DFT results

Within r2SCAN+rVV10, Sr₃Hg₆Cd₅Te₂ (R-3m) is found to have a root-mean-square Fermi velocity of 7.58 10⁵ m/s, a lowest plasma frequency of any direction of 0.64 eV, a resistivity times mean free path of 25.9 10⁻¹⁶ Ω m², a resistivity times mean free path, along the best axis of 17.6 10⁻¹⁶ Ω m², a resistivity times mean free path, along the worst axis of 459.8 10⁻¹⁶ Ω m² and a difference between the highest and the lowest plasma frequency of 4.22 eV.
LiPt2Sb (Fm-3m) was studied in DFT-r2SCAN, where its root-mean-square Fermi velocity equals 7.65 10⁵ m/s.
Within DFT-r2SCAN, VMnOs2 (Fm-3m) is found to have a root-mean-square Fermi velocity of 4.93 10⁵ m/s.
Within DFT-r2SCAN, Sr₃Ca₂Ge₃ (I4cm) is found to have a root-mean-square Fermi velocity of 2.47 10⁵ m/s.
Mn₃Fe₆Al₃C₂ (P4/mmm) was studied in DFT-r2SCAN, where its root-mean-square Fermi velocity equals 1.76 10⁵ m/s and its excess of the majority spin's squared plasma frequency over the minority's equals 1.8 eV².
Within DFT-r2SCAN, HfCo₃ (Pm-3m) is found to have a root-mean-square Fermi velocity of 3.07 10⁵ m/s and an excess of the majority spin's squared plasma frequency over the minority's of -9.4 eV².
Within DFT-r2SCAN, KW₄O₈ (I4/m) is found to have a root-mean-square Fermi velocity of 2.29 10⁵ m/s.
Within DFT-r2SCAN, Y5Ac4Rh3Au3 (R3) is found to have a root-mean-square Fermi velocity of 1.64 10⁵ m/s.
CsCdIn₆ (R-3m) was studied in DFT-r2SCAN, where its root-mean-square Fermi velocity equals 4.52 10⁵ m/s and its ratio of the middle to the lowest plasma frequency equals 1.0.
Within DFT-r2SCAN, Na₅Sn₂ (R-3m) is found to have a root-mean-square Fermi velocity of 5.77 10⁵ m/s and a ratio of the middle to the lowest plasma frequency of 1.3.
Within DFT-r2SCAN, MgCoGe (P4/nmm) is found to have a root-mean-square Fermi velocity of 5.46 10⁵ m/s.
TiFe3 (Pm-3m) was studied in DFT-r2SCAN, where its root-mean-square Fermi velocity equals 2.57 10⁵ m/s and its excess of the majority spin's squared plasma frequency over the minority's equals -3.3 eV².
BaAg₂Sb₂ (P4/nmm) was studied in DFT-r2SCAN, where its root-mean-square Fermi velocity equals 7.27 10⁵ m/s and its ratio of the middle to the lowest plasma frequency equals 2.5.
MoMnRuRh (P4mm) was studied in DFT-r2SCAN, where its root-mean-square Fermi velocity equals 4.34 10⁵ m/s.
Within DFT-r2SCAN, ScRh₂B₂ (P3₁) is found to have a root-mean-square Fermi velocity of 1.81 10⁵ m/s.
K₂Lu₃Zn₆Ge₄ (P3m1) was studied in DFT-r2SCAN, where its root-mean-square Fermi velocity equals 3.97 10⁵ m/s and its ratio of the middle to the lowest plasma frequency equals 2.9.